PBE+D3(BJ) predicts that InF3 [R-3c, #167] (started as R32) (remark: doubtful: it includes the strain energy of another functional's geometry) has an energy relative to the R-3c phase of -0.01 meV atom⁻¹.
DFT (r2SCAN) predicts that Al2O3 [R3m] (remark: doubtful: it includes the strain energy of another functional's geometry) has an energy relative to the R-3c phase of 109.7 meV atom⁻¹.
DFT (PBE) predicts that LaGaO3 [I4/mcm, #140] (remark: doubtful: it includes the strain energy of another functional's geometry) has an energy relative to the R-3c phase of 8.17 meV atom⁻¹.
DFT (r2SCAN) predicts that CuNbO3 [R-3, #148] (remark: doubtful: it includes the strain energy of another functional's geometry) has an energy relative to the R-3c phase of 22.88 meV atom⁻¹.
RPBE gives LiNbO3 [C2/m, #12] (remark: doubtful: it includes the strain energy of another functional's geometry) an energy relative to the R-3c phase of -4.17 meV atom⁻¹.